Within r2SCAN+D3(BJ)-ATM, C3OTi4 (R-3m, #166) is found to have a density of electronic states g(E) within roughly 0.2 eV on either side of the Fermi level of 0.382 states/eV per atom.
antiperovskite Sc3InN (Pm-3m) was studied in HSEsol, where its density of electronic states g(E) within roughly 0.2 eV on either side of the Fermi level equals 0.385 states/eV per atom.
Within GGA-PBEsol, CaCuO2 (Cmmm, #65) is found to have a density of electronic states g(E) within roughly 0.2 eV on either side of the Fermi level of 0.271 states/eV per atom, a Voigt–Reuss–Hill shear modulus of 45.91 GPa, a VRH Young's modulus of 122.9 GPa, a Hill-averaged Poisson ratio of 0.338, a vL (polycrystal) of 6.204 km s⁻¹ and a polycrystalline shear wave velocity of 3.067 km s⁻¹.
Within r2SCAN meta-GGA, Cl6CsMnV (P312, #149) is found to have a density of electronic states g(E) within roughly 0.2 eV on either side of the Fermi level of 0.630 states/eV per atom, a spin polarization P close to the Fermi level of 100 % and a maximum site-projected spin moment of 4.457 Bohr magnetons.
Within r2SCAN meta-GGA, AsBa2Cu2P (P-6m2, #187) ((10-10) in-plane biaxial strain of +3%, no out-of-plane cell relaxation) is found to have a density of electronic states g(E) within roughly 0.2 eV on either side of the Fermi level of 0.111 states/eV per atom and an avg. in-plane stress (+ = tension) of 3.724 GPa.
Within vdW-DF3-opt2, Ba2F2IrRhSb2 (P-4m2, #115) is found to have a density of electronic states g(E) within roughly 0.2 eV on either side of the Fermi level of 0.554 states/eV per atom.
Within MS-B86bl, Nb5Ir (Cmmm) is found to have a density of electronic states g(E) within roughly 0.2 eV on either side of the Fermi level of 0.576 states/eV per atom.
UMn2Ge2 (I4/mmm) (+3.6% biaxial strain in the (001) plane) was studied in HSE06 hybrid DFT, where its density of electronic states g(E) within roughly 0.2 eV on either side of the Fermi level equals 0.287 states/eV per atom, its spin polarization P close to the Fermi level equals -15.92 % and its maximum site-projected spin moment equals 4.146 Bohr magnetons.
Within revTPSS, Nb4Ru5Ta (P2/m, #10) (under uniaxial strain of +0.8% in the [001] direction) is found to have a density of electronic states g(E) within roughly 0.2 eV on either side of the Fermi level of 0.669 states/eV per atom.
Within GGA-PBEsol, InNbRuSc (P4mm, #99) (under uniaxial strain of +1.6% in the [100] direction) is found to have a density of electronic states g(E) within roughly 0.2 eV on either side of the Fermi level of 0.790 states/eV per atom, an average Fermi velocity of 2.466 10⁵ m/s, an E(ε) − E(0) of 2.877 meV per atom and a σ_uniaxial (tensile > 0) of 3.059 GPa.
Within GGA-PBEsol, AgAlMo3Ru3 (Pmm2, #25) (strained +1.5% in shear between [010] and [001]) is found to have a density of electronic states g(E) within roughly 0.2 eV on either side of the Fermi level of 0.955 states/eV per atom, an E(ε) − E(0) of 0.497 meV per atom and a shearing stress of 0.730 GPa.
Mo2S6Ti (Cm, #8) (biaxial ε∥ = +1%, (100) plane) was studied in r2SCAN+D3(BJ), where its density of electronic states g(E) within roughly 0.2 eV on either side of the Fermi level equals 0.252 states/eV per atom, its E(ε) − E(0) equals 1.283 meV per atom and its avg. in-plane stress (+ = tension) equals 1.224 GPa.